Computed values

formula	symmetry	theory	cell volume per atom [Å3/atom]
Ba2MgH6	P-3m1	SevenNet-0 (machine-learned potential)	14.4